First-principles data

| Formula | Space group | System | Theory | Remark | Result |
|---|---|---|---|---|---|
| (La, Nb):HfO2, antipolar orthorhombic Pbca, La/(all cations) = 6.25%, Nb/(all cations) = 6.25% | - | Hf28La2Nb2O64 SQS supercell, one configuration, matched to the polar phase's (001) plane at 0% biaxial strain, own lowest-energy orientation | HSE06 on r2SCAN+rVV10 geometries | not checked against measurements | highest occupied energy level vs. that of the ferroelectric Pca2_1 film, aligned on the anions -0.02 eV; CBO with respect to the polar Pca21 film, aligned at the anions -0.07 eV |
| a-InGaZnO4 at a low density of 5.53 g/cm³ | - | O atom (neighbours Ga at 1.94 Å (which has 5 O), In at 2.08 Å (4 O), In at 2.19 Å (6 O); 3.5 Å from the defect) at an O vacancy (charge 0; the missing O was bonded to 2 In and 2 Ga; nearest metals Ga at 1.7 Å, In at 1.8 Å, In at 2.4 Å, Ga at 2.5 Å and In at 3.3 Å), spectral broadening 1 eV, measured ZnO peak used as the energy calibration standard | LAK with a full core hole on r2SCAN geometries | not checked against measurements; a learned potential made the glass | O K-edge XAS peak cross-section (1st of 3 peaks) 1.05 Mb; σ_abs at O K-edge peak 2 of 3 0.61 Mb; O K-edge absorption cross section at the 3rd of 3 peaks 0.49 Mb |
| gaseous GaH2(OEt) | - | name: ethoxodihydridogallium | G0W0@ωB97X-D3(BJ)//ωB97X-D3(BJ) | - | binding energy of occupied level 1 counted down from the HOMO, degenerate levels counted once 10.3 eV |
| hydroxylated anatase-phase TiO2 (001), terminal OH site density 4.7 per nm² | - | reaction O-H* + O-Ti(OEt)3* → (O)2Ti(OEt)2* + EtOH (later ligand exchange; following O-H* + Ti(OEt)4 → O-Ti(OEt)3* + EtOH; the grafted Ti is bonded to one O and one OH of the surface), A = 1.28 nm² per surface cell | ωB97M-V//r2SCAN+rVV10 | r2SCAN+rVV10 missed its lab check on barriers; a higher saddle may lie on the way; a lower path may exist | activation energy barrier (Ea) 0.95 eV; reverse activation barrier measured from the adsorbed final state 0.58 eV; overall energy barrier including desorption (largest rise from any state to a later one) 1.00 eV |
| CH3CHOH adsorbate on the Rh(111) slab with a pre-existing adlayer of 1.9 Cp rings/nm² | - | in-plane cell area 1.57 nm² | rev-vdW-DF2 | - | net adsorbate charge (Bader partitioning of the electron density) -0.13 e; adsorption-induced work function shift Δφ -0.11 eV; highest unscaled harmonic adsorbate frequency ω_max 3341 cm^-1 |
| one F atom on free-standing monolayer h-BN, single B vacancy with 3 rim atoms replaced by O | - | - | transition-state theory on rev-vdW-DF2 on r2SCAN+rVV10 geometries | not checked against measurements; bonds of the sheet break open; rough, by a factor of ten or more; no tunnelling | log10 of the rate constant in s⁻¹ for crossing the barrier through the sheet from the landing site at 25 °C -19.7; log10 of the rate constant in s⁻¹ for crossing the barrier through the sheet from the landing site at 400 °C -1.7 |
| vacant O site near the junction of GeO2 with the (001) surface of Ge | - | 0.6 Å into the amorphous GeO2 from interface 1, total charge 0, reaction: among the atoms of Ge-Ge + HCl, a step that breaks Ge-Ge and O-H and forms Ge-Cl, Ge-O, Ge-H and Ge-O | HISS | one path at one site in one model; a more direct path may be much lower; may include a change elsewhere in the stack; not checked against measurements | relative energy of the transition state (zero: separated neutral site and HCl gas molecule) 1.71 eV |
| HfZrO4 | Pc | Mg on Hf's site next to Ta on Hf's site, polar orthorhombic phase, Hf and Zr in alternate (001) planes, charge -1, atom: Mg with 7 O at 2.05 to 2.49 Å, part of the defect | r2SCAN ΔSCF | such values missed their lab check, which had only other elements; the frozen core may make Mg's shifts 10 to 20% too large | ΔEB(Mg 2p) relative to Mg_Hf (q = -2) 0.22 eV; initial-state contribution to the Mg 2p core-level shift relative to substitutional Mg on the Hf site in charge state -2 0.21 eV; final-state screening term in ΔEB(Mg 2p) relative to Mg_Hf(q = -2) 0.01 eV |
| NbAs | I41md, No. 109 | isolated [100] wire in vacuum, 1.65 nm in diameter,, 42 atoms/cell, cell formula Nb21As21 | PBEsol on rescaled r2SCAN geometries | not checked against measurements; partly reconstructed from the ideal cut | per-atom excess energy E_exc vs. bulk (0 K) 0.569 eV/atom; surface excess energy based on nominal area at 0 K 2.16 J m-2 |
| Si(110), with one F on each top Si atom | - | etch step (*Si)(*SiF)2SiF + H2O(g) → (*Si)(*SiF)2Si(OH) + HF(g) (H2O replacing F), 1.25 nm² cell | RPBE//r2SCAN+rVV10 | r2SCAN+rVV10 missed its lab check on barriers | barrier height ΔE‡ above the adsorbed pre-reaction complex 1.39 eV; TS energy relative to isolated reactants 1.41 eV; E(TS) − E(adsorbed products) 0.32 eV |
| OH-terminated amorphous SiO2 (4.1 OH nm⁻²) | - | C atom (bonded to H, O and 2 C; one of 4 alike) of intact adsorbed Hf(OiPr)4, areal coverage of 0.34 per square nanometer | r2SCAN on r2SCAN+rVV10 geometries | one small patch, and a learned potential made the glass; the surface is metastable, as it has a lower form; at best metastable, as a reacted form is lower | ground-state Bader charge of C 0.55 e; Q_Bader of C (final state, incl. core-hole charge) -0.55 e; core-hole-induced increase in the adsorbate's Bader electron count (overestimates CT) 0.06; spread of initial-state C 1s binding-energy shifts over like sites (maximum minus minimum) 0.34 eV |
| WF6 on clean amorphous Al2O3 | - | coverage 0.90 per nm², reacted: split into WF5 (on Al and O) and F (on Al), 1 W-F bond opened | RPBE-D3//r2SCAN+rVV10 | not checked against measurements; one small patch, and a learned potential made the glass; other products may be lower | reaction energy for chemisorption from the gas, with reaction at the surface (negative = exothermic) -2.41 eV |
| aqueous [Mg(C2H4NO2)(OH)(H2O)3] | - | octahedral, singlet, ligand bound by 1 amine N and 1 carboxyl O; ligand, in any protonation state: glycinate | ωB97M-V/SMD//B3LYP-D4 with no outer waters | - | IAO-derived charge on the magnesium atom 1.64 e; glycinate ligand IAO charge -0.87 e; ⟨q_IAO⟩ of the H₂O ligands 0.02 e; hydroxo ligand charge q(OH) from IAO population analysis -0.84 e; highest IAO charge on any H atom 0.430 e |
| β-Si3N4 | - | complex formed by a vacant N site and a C-on-Si substitution (VN–CSi), N site type: 3 × Si at mean 1.74 Å, spin polarization 0 μB at q = -1 and 1 μB at q = -2, metastable minimum used for q = -2 | HISS | such values missed their lab check | vertical photoionization energy for electron emission from charge state -2 1.53 eV; vertical emission energy for radiative hole capture at charge state -2 5.09 eV |
| one Cd adatom on free-standing monolayer h-BN carrying a single Stone-Wales defect | - | adsorbed from below | r2SCAN+rVV10 | this method missed its lab check; the atom heals the defect | height above the mid-plane of the sheet -3.32 Å |
| individual Zn atom on the (0001) surface of Re | - | - | r2SCAN+rVV10 | this method missed its lab check on barriers | adatom migration barrier for hopping in the most favorable direction 0.143 eV |